Computed values

* Ti2CSb [P63/mmc, No. 194], (0001)-oriented surface: r2SCAN meta-GGA specific surface energy 1.1 J/m2
* Zr7PdO16 [P1, No. 1]: r2SCAN meta-GGA heat of formation -3.3 eV atom⁻¹
* Nb5Se8 [C2/m, No. 12]: DFT (PBEsol) heat of formation -0.9 eV atom⁻¹
* SC16 GaAs: r²SCAN+rVV10 equilibrium crystal shape (ECS) elongation 1, ECS flatness 1, percentage of total facet area from the dominant form in the equilibrium morphology 43 %, mean specific surface energy of the Wulff polyhedron 0.787 J/m2, formation energy of a 5-nanometer particle -0.162 eV atom⁻¹, sphericity Ψ of the equilibrium particle shape 0.95 [measured: GaAs (F-43m): surface energy 0.73 J/m² (single crystal, (110) face, indentation bend fracture)]
* Ni4Mg8Ca [I4/mmm, No. 139], (100)-oriented surface, NM calculation: r2SCAN meta-GGA specific surface energy 0.7 J/m2
* Mo2Tm2C3 [C2/m, No. 12]: r2SCAN meta-GGA density ρ 9.40 g/cm³, formation energy with respect to competing phases -63 meV atom⁻¹, density of states at the Fermi energy 0.22 per eV per atom
* melilite-type ZnCa2Si2O7: r²SCAN+rVV10 me* 0.49 mₑ
* Li2Ba2CeO5 [C2/m]: HSE06 hybrid DFT magnetization M 0.0 μB/atom
* Zr36RhGe17N18 [P-6m2]: r2SCAN meta-GGA magnetization M 0.0 μB/atom
* PbZr3O [Cmcm, No. 63], S interstitial: r2SCAN meta-GGA change in total cell magnetisation on addition of one sulfur atom 0.00 μB
* Ru4CaB4 [P42/n, No. 86]: r2SCAN meta-GGA density ρ 7.30 g/cm³, formation energy with respect to competing phases 16 meV atom⁻¹, cohesive energy Ec 6.18 eV atom⁻¹, density of states at the Fermi energy 0.81 per eV per atom
* In3Te4 [P-3m1, No. 164]: rev-vdW-DF2 atomic volume 36 A^3/atom